Calculated properties

Within HSE06, CsLiWS4 (I-4) is found to have a calculated direct band gap of 2.87 eV.

B4CS4 (I-4) was studied in r²SCAN, where its average volume per atom equals 11 Å³ per atom.

Within r²SCAN, Li$_3$ScO$_3$ (R$\bar{3}$c) is found to have a theoretical density of 2.73 g/cm3, an energy above the convex hull of competing phases of 146 meV per atom and an E$_{coh}$ per atom of 5.03 eV/atom.

Within HSE06+D3, cubic perovskite thallium manganese chloride is found to have a calculated band gap of 5.0 eV.

BeMn$_4$S$_5$ (P3m1) was studied in r²SCAN, where its theoretical density equals 3.25 g/cm3, its energy above the convex hull of competing phases equals 58 meV per atom and its E$_{coh}$ per atom equals 4.23 eV/atom.

Within r2SCAN+rVV10, CaAl2Si2-type BaMg2As2 (P-3m1) is found to have a calculated band gap of 1.4 eV.

As measured, Co2SiO4 (orthorhombic, Pnma) has a formation enthalpy of -1411 kJ/mol. Within r²SCAN, Co$_2$SiO$_4$ (cobalt(II) orthosilicate) (Fd$\bar{3}$m) is found to have an enthalpy of formation of -1.9 eV/atom.

Within r²SCAN, SrZn$_2$N$_2$ (P$\bar{3}$m1) is found to have a theoretical density of 6.10 g/cm3, an energy above the convex hull of competing phases of -6 meV per atom and an E$_{coh}$ per atom of 3.29 eV/atom.